First-principles data

Q: What does detailed balance with unit sticking on optB88-vdW//rev-vdW-DF2 give for CH3CHO adsorbed on Co/Si-terminated CoSi2(110) (remark: the same calculation in rev-vdW-DF2 missed its lab check on binding energies)?
A: The log10(k_des/s⁻¹) at 200 °C is -0.7, the log10(k_des/s⁻¹) at 300 °C is 2.5 and the log10(k_des/s⁻¹) at 400 °C is 4.7.

Q: What does rev-vdW-DF2 give for tailed-C7 adsorbed on Mo(321) (tailed-C7: a ring of six bare carbon atoms with a seventh on it)?
A: The d(C_ads–Mo_surf), shortest is 2.15 Å and the longest C-C bond length in the adsorbate is 1.50 Å.

Q: What does ωB97M-V/SMD//B3LYP-D4 give for aqueous Si–N bond cleavage by H2O, assisted by H₃PO₄, in the hydrogen-rich nitride or polysilazane cluster model SiH(NH₂)₂-NHSiH₃ (3 additional explicit H₂O, etchant at 1 mol L⁻¹, associative reaction path) (remark: this method missed its lab check)?
A: The Eel(reactant complex) − Eel(separated reactants) is -67.4 kJ mol⁻¹, the electronic energy change from the separated reactants to the first transition state (forming the Si-O bond) is -64.7 kJ mol⁻¹, the electronic energy change from the separated reactants to the first intermediate (adduct) is -103.4 kJ mol⁻¹, the electronic energy ΔE of the second TS (transfer of 2 H) measured from the separated reactants is -70.2 kJ mol⁻¹, the electronic energy of the second intermediate (adduct) relative to the isolated reactants is -149.1 kJ mol⁻¹ and the E_elec of the Si–O bond-forming transition state TS3 relative to the sum of the isolated reactant energies is -113.8 kJ mol⁻¹.

Task: estimate the ωB97M-V with measured sublimation enthalpies result for the reaction Ir(acac)(CO)2(g) → Ir(s) + C2H4(g) + 1/2 C2H2(g) + 4 CO(g) + H2(g) (acac: acetylacetonate) (remark: this method missed its lab check).
Answer: reaction enthalpy at 298 K 4.06 eV

Task: estimate the r2SCAN ΔSCF result for a Ga atom (with a share of the trapped electrons; neighbours O at 1.86, 1.93 and 1.95 Å; nearest metal Ga at 2.50 Å; 1.68 Å from the defect) at an O vacancy (charge 0; the missing O was bonded to 2 Ga and 1 Zn; nearest metals Ga at 1.3 Å, Ga at 1.7 Å, Zn at 2.3 Å, Ga at 3.1 Å and Zn at 3.1 Å) in amorphous In-Ga-Zn-O (In:Ga:Zn = 1:3:6) (remark: not checked against measurements; a learned potential made the glass).
Answer: Ga 2p binding energy relative to the average for gallium in the defect-free film -0.33 eV

Task: estimate the r2SCAN + transition-state theory result for an O vacancy in amorphous In-Ga-Zn oxide (In:Ga:Zn = 1:1:2) (162-atom sample no. 6) (remark: a learned potential made the glass; not checked against measurements).
Answer: log₁₀ Dq (cm² s⁻¹), q = +2, at 100 °C -18.1, log₁₀ Dq (cm² s⁻¹), q = +2, at 200 °C -14.6, log₁₀ Dq (cm² s⁻¹), q = +2, at 300 °C -12.3 and log₁₀ Dq (cm² s⁻¹), q = +2, at 400 °C -10.7

Q: What does PBEsol ΔSCF on r2SCAN geometries give for a Hf atom (bonded to 6 O at 1.99 to 2.21 Å; bonded to the added O; 3.1 Å into the monoclinic HfO2(010) from the electrode's outer plane) at interstitial O (1.7 Å into the monoclinic HfO2(010) from the electrode's outer plane) in a stack of TiN(001)/m-HfO₂(010)/TiN(001) stack with 3.7 extra O atoms per nm² (remark: atoms' shifts narrowly missed their lab check; one small model of the interface; includes a wider rearrangement of the stack; the frozen core made Hf's shifts 21% too large in test molecules)?
A: The Hf 4f core-level shift (CLS) referenced to the same atom in the defect-free cell is -0.46 eV, the ΔEB^initial(Hf 4f) vs. the same atom without the defect is -0.44 eV and the screening part of the defect-induced Hf 4f core-level shift (same atom, with vs. without the defect) is -0.02 eV.

Q: What does PBE0-D3(BJ)//ωB97X-D3(BJ) give for gaseous PH(NMe2) (name: (dimethylamido)hydridophosphorus) (remark: not checked against measurements)?
A: The vertical ionization energy is 6.92 eV, the adiabatic ionization potential is 6.81 eV, the vertical EA is 0.05 eV, the adiabatic electron affinity is 0.62 eV and the vertical electron detachment energy of the anion is 1.05 eV.

Q: What does LAK on r2SCAN geometries give for an O atom (neighbours Ga at 1.87 Å (which has 3 O), Ga at 2.01 Å (5 O), In at 2.02 Å (4 O); 3.29 Å from the defect) at an O vacancy (charge +1; the missing O was bonded to 1 Ga and 3 Zn; nearest metals Ga at 1.8 Å, Zn at 2.5 Å, Zn at 2.5 Å, Zn at 2.7 Å and Zn at 3.7 Å) in a-InGaZnO₄ (low density, 5.24 g/cc) (remark: not checked against measurements; a learned potential made the glass; this form is never the stable one in HSE06)?
A: The A_iso(¹⁷O) is -56.8 MHz, the principal ¹⁷O hyperfine coupling constant of smallest magnitude is -47.2 MHz, the ¹⁷O HFC tensor principal value of intermediate magnitude is -47.8 MHz and the largest-magnitude principal component of the oxygen-17 hyperfine interaction is -75.4 MHz.

Task: estimate the r2SCAN+rVV10 with PBEsol's Born charges and ε∞ result for (Y, Nb) co-doped SrTiO₃ perovskite (1 Y and 1 Nb on Ti sites per 8 f.u.) (lowest-energy config. found, stress = 0, SG P1, pseudocubic a ≤ b ≤ c, single domain, 0 K, const. strain) (remark: this method missed its lab check; the cell is polar, so this may be a frozen ferroelectric's response; omits the quantum motion that keeps real SrTiO3 non-polar).
Answer: mean static relative permittivity 58.2, static εr (E ∥ a) 48.1, static relative permittivity along the b axis 64.5 and c-axis static dielectric constant 62.1

Q: What does ωB97M-V//ωB97X-D3(BJ) give for the gas-phase reaction HfCpCl3 + Si(OH)2(OSiH3)2 → Hf(OSi(OH)(OSiH3)2)CpCl2 + HCl (second reactant: a molecular model of a geminal silanol; surface modeled: silica) (remark: not checked against measurements)?
A: The enthalpy change of the reaction at 298 K is -11.6 kJ mol⁻¹, the ΔG_rxn (100 °C, 1 bar) is 10.1 kJ mol⁻¹, the ΔG_rxn (200 °C, 1 bar) is 16.7 kJ mol⁻¹, the ΔG_rxn (300 °C, 1 bar) is 23.4 kJ mol⁻¹ and the ΔG_rxn (400 °C, 1 bar) is 30.1 kJ mol⁻¹.

Q: What does r2SCAN+rVV10 give for one H2 molecule in vitreous Al₂O₃ (guest at the saddle point in one glass model's migration bottleneck, inside a ring with 5 Al and 5 O members, centred 1.83 Å from the nearest atom before gas insertion, tightest contact H to O 1.95 Å) (remark: a learned potential made the glass)?
A: The harmonic vibrational frequency of the guest's highest mode with the glass atoms frozen is 4480 cm-1, the 2nd highest guest harmonic frequency in the frozen-host approximation is 1130 cm-1, the harmonic wavenumber ν̃ of the 3rd highest guest mode in a rigid glass matrix is 920 cm-1, the harmonic vibrational frequency of the guest's 4th highest mode with the glass atoms frozen is 760 cm-1 and the harmonic vibrational frequency of the guest's 5th highest mode with the glass atoms frozen is 730 cm-1.